{"formula": "MeNH2 adsorbed on Si(100)-(2×1), with one Cl on each dimer atom", "case": "0.85 intact molecules per nm²", "xc": "r2SCAN+rVV10", "net Bader charge of the adsorbate [e]": 0.04, "adsorption-induced vacuum level shift [eV]": -0.82}
{"formula": "amorphous form of InGaZnO₄", "case": "Zn atom (bonded to 5 O; 3.40 Å from the defect) at interstitial H (charge -1; as H on metal; nearest metals Ga at 1.6 Å, Zn at 1.8 Å, Ga at 2.9 Å, In at 3.0 Å and Ga at 3.2 Å)", "xc": "LAK on r2SCAN geometries", "remark": "such values missed their lab check; a learned potential made the glass; usually not the lowest form at this charge; the sign means little, as η is near 1", "⁶⁷Zn C_Q [MHz]": 15.8}
{"formula": "Al", "sg": "Fm3̄m, #225", "case": "F bound to a monovacancy, vacancies in thermal equilibrium, HF and H₂ partial pressures of 1 bar each, neglecting compound formation", "xc": "PBEsol on rescaled r2SCAN geometries", "remark": "not checked against measurements", "log10 of the fluorine solubility (atoms per host atom) at 100 °C": -9.0, "log10 of the fluorine solubility (atoms per host atom) at 400 °C": -6.5, "log10 of the fluorine solubility (atoms per host atom) at 800 °C": -5.3}
{"formula": "amorphous HfO₂ with 6.7×10¹⁴ OH/cm²", "case": "reaction Hf(NMe2)4 → HfC8H24N4(H)* (in which the surface's O-H bond parts, with what it took from the surface in brackets; Hf(NMe2)4 = tetrakis(dimethylamido)hafnium) at a full inhibitor layer of butylphosphonic acid (bound by BuPO3H2 + OH* → PC4H10O3* + H2O; 3.3 per nm²), less one molecule per cell,, surface cell area 1.19 nm², p = 10 Pa", "xc": "transition-state theory on rev-vdW-DF2//r2SCAN+rVV10", "remark": "not checked against measurements; from a constrained structure, not a true saddle; one patch of a glass that a learned potential made; with estimated vibrations", "log10 of the surface reaction rate constant relative to the adsorbed state, k in s⁻¹, T = 250 °C": 7.6}
{"formula": "(101)-oriented alpha-cristobalite SiO₂ with 4.9 Q3 Si-OH surface sites per nm²", "case": "band of the bend of OH bonded to Si (mixed with the umbrella of CH3 bonded to Si; the highest in wavenumber of 3 such; one mode per cell) at the reacting site after the step O-H* + SiMe2(NMe2)2 → O-SiMe2(NMe2)* + HNMe2, 1.6 nm² per periodic cell", "xc": "r2SCAN+rVV10", "remark": "the product may have lower forms", "contribution of the assigned motion to the band [%]": 49}
{"formula": "bare Ru(0001)", "case": "reaction Ru(cymene)(chd) → Ru(cymene)* + chd* (Ru(cymene)(chd) = (1,3-cyclohexadiene)(p-cymene)ruthenium) at a full inhibitor layer of butanethiol (bound by BuSH → C4H9S* + ½ H2; 5.7 per nm²), less one molecule per cell,, 1.57 nm² cell", "xc": "r2SCAN+rVV10", "remark": "not checked against measurements; from a constrained structure, not a true saddle", "ΔETS (vs. separated reactants) [eV]": 5.30, "ΔE‡ (from the adsorbed state) [eV]": 6.09, "inhibitor-induced shift in transition-state energy (inhibited minus uninhibited surface, each at its best site) [eV]": 8.11}
{"formula": "[In(HCO₃)(OH)(H₂O)₄]+ (solvent: water)", "case": "octahedral, singlet, ligand bound by 1 O, protonated at O; ligand, in any protonation state: carbonate", "xc": "ωB97M-V/SMD//B3LYP-D4 with no outer waters", "HOMO level [eV]": -10.877, "LUMO level (possibly a diffuse orbital) [eV]": 0.093, "continuum solvation free energy ΔG_solv [kJ mol⁻¹]": -384.8, "μ about the COM [D]": 2.63}
{"formula": "interstitial O₂ in amorphous InGaZnO_x (In:Ga:Zn = 2:3:1)", "case": "site beside a cavity, triplet O₂ when q = 0, no metal–O bond at either end, n-type limit with EF at the CBM, vs. O₂ gas", "xc": "DFT-HSE06", "remark": "a learned potential made the glass; not checked against measurements, and a related check on crystals missed; without dispersion; one site in one model; includes a lasting rearrangement of the glass", "formation energy of the defect in the -2 charge state [eV]": -0.49}
{"formula": "hexagonal InN", "case": "interstitial copper atom", "xc": "r2SCAN with HSE06 band edges + a hydrogenic model with r2SCAN's band mass", "remark": "an unsure finite-size correction; a lower state may be missing; less sure for a partly filled d or f shell; this method missed its lab check", "(+1/0) charge transition level above the VBM [eV]": 0.67, "(+1/0) charge transition level below the CBM [eV]": 0.01}
{"formula": "HfZrO4", "sg": "Pc", "case": "Cu on Hf's site, net spin 2 μB at charge -1 and 1 μB at charge -2", "xc": "DFT-HSE06", "remark": "such energies were too low in their lab check", "classical (Franck-Condon) emission energy for radiative electron capture at charge -1 [eV]": 3.20, "vertical defect-to-conduction-band transition energy, initial charge -2 [eV]": 5.15}
{"formula": "interstitial H in a non-crystalline In-Ga-Zn mixed oxide (In:Ga:Zn = 2:1:3 by moles of metal)", "case": "162-atom model no. 4, EF = E_CBM, chemical potential from ½H₂", "xc": "HISS", "remark": "a learned potential made the glass; not checked against measurements", "E_form (q = +1, most stable site) [eV]": -1.15, "formation energy at the energetically preferred site for net charge -1, taking only the hydride form for the -1 state [eV]": 0.49}
{"formula": "alpha-Al2O3", "sg": "R-3c", "case": "F on O's site next to a vacancy of O, in its lowest form at each charge", "xc": "DD-r2SCAN", "remark": "not checked against measurements", "lowest principal value of the defect elastic dipole, q = -1, Fermi energy at the valence-band maximum (expansion positive) [eV]": 5.5, "median eigenvalue of Pij for q = -1 and EF = Ev (positive = lattice expansion) [eV]": 10.9, "P1 in the -1 charge state for EF = Ev (elastic dipole principal values ordered P1 ≥ P2 ≥ P3, positive for dilatation of the crystal) [eV]": 26.5}
{"formula": "amorphous In-Ga-Zn-O (In:Ga:Zn = 3:2:1)", "case": "Zn atom (bonded to 4 O; 3.24 Å from the defect) at interstitial H (charge +1; as a hydroxyl; nearest metals In at 2.6 Å, Ga at 2.6 Å, In at 2.8 Å, In at 3.1 Å and In at 3.1 Å)", "xc": "HSE06 on r2SCAN geometries", "remark": "such values missed their lab check; a learned potential made the glass; includes a lasting rearrangement of the glass", "⁶⁷Zn C_Q [MHz]": 18.6}
{"formula": "α-Si₃N₄", "case": "gallium on the silicon site, Wyckoff 6c, CN = 4 (N), d_avg = 1.73 Å", "xc": "DFT-HSE06", "remark": "not checked against measurements", "luminescence band width at room temperature for capture of an electron by the defect with charge 0 [eV]": 0.65}
{"formula": "the first transition state in the aqueous cleavage of the Si-H bond of Si(SiH3)3-H (a cluster model of silicon) by water (helped by ethylenediamine)", "case": "3 further explicit waters, etchant at 1 mol/L, associative path; at this point: Si-O forms", "xc": "ωB97M-V/SMD//B3LYP-D4", "Wiberg bond index (WBI) for the Si-H bond to the departing group": 0.93, "IAO partial charge of the central Si [e]": 0.18, "intrinsic atomic orbital (IAO) charge of the departing hydrogen [e]": -0.13, "Wiberg bond index of the forming Si–O bond": 0.17}
{"formula": "reaction [Cu(C₂H₄NO₂)(H₂O)] + C₂H₄NO₂⁻ ⇌ [Cu(C₂H₄NO₂)₂]⁻ + H₂O in aqueous solution", "case": "ligand, in any protonation state: glycinate", "xc": "PBE0-D3(BJ)/SMD//B3LYP-D4 with 12 explicit outer waters", "remark": "the same calculation in ωB97M-V/SMD missed its lab check; the method's mean absolute error on like measurements is 2.2 log units", "log stability constant (log₁₀ K) at 25 °C": 3.9}